DFT results

r2SCAN+U predicts that rhombohedral LaFeF6 (R-3, rhombohedral) has a lowest optical vibration at Γ of 97 cm⁻¹.

r2SCAN+rVV10 gives Ga3OCl4 (P-1) a calculated band gap of 3.78 eV.

r2SCAN+rVV10 predicts that tetragonal Be2GeSiP4 (I-4, tetragonal) has a magnetic moment of 0.00 μB per atom.

isotropic Eliashberg theory in r2SCAN predicts that rhombohedral Mg3B4 (R-3m, rhombohedral) (spin-orbit: if heavy) has a superconducting temperature by isotropic Eliashberg theory of 3.8 K.